Within PET-OMat-S (machine-learned potential), In3PSb2 (Pmm2) is found to have an atomic volume of 32.9 Å³ per atom.
Within SevenNet-l3i5 (machine-learned potential), ZnZrIrNi (F-43m) is found to have a formation energy per atom of -0.53 eV atom⁻¹.
Within r2SCAN+rVV10, SrBi2O4 (C2/m) (under uniaxial strain of -1% in the [001] direction) is found to have a calculated min. direct gap of 3.175 eV.
Li9BiSb2 (Immm) was studied in PET-OMAD-S (machine-learned potential), where its atomic volume equals 17.5 Å³ per atom.
Within PBEsol, VTl2F4 (I4/mmm) is found to have a C13 of 38.33 GPa, a C33 of 45.94 GPa, a C44 of 0.70 GPa, a largest single-site spin moment (m_max) of 2.074 μB and a Poisson's ratio (Voigt–Reuss–Hill average) of 0.432.
Within LDA, ZnZr3 (P6_3/mmc) (fixed MgZr3 cell) (remark: doubtful: the average over energy may be far from the value at the Fermi level itself, and can even change the other way) is found to have a DOS near E_F (about ±0.2 eV) of 1.355 states/eV per atom.
Within MACE-MPA-0 (machine-learned potential), La2Sc3In2N7 (R3m) is found to have an atomic volume of 13.7 Å³ per atom.
Nb2IrCo3 (R-3m) was studied in HISS (remark: without LO-TO splitting), where its ω_max(Γ) equals 387 cm^-1.
AgCu (P4/nmm) was studied in TM, where its formation energy per atom equals 0.07 eV atom⁻¹.
Rb3Ag3Sb2 (R-3m) was studied in PET-OMat-S+D3(BJ) (machine-learned potential), where its formation energy per atom equals -0.27 eV atom⁻¹.
Within r2SCAN+rVV10, Sn2BiSbTe5 (R3m) (remark: without LO-TO splitting) is found to have an ω_max(Γ) of 161 cm^-1.
CdZnGeSe4 (I-4) (under uniaxial strain of -2.4% in the [100] direction) was studied in DD-RSH-CAM, where its calculated band gap E_g equals 2.13 eV.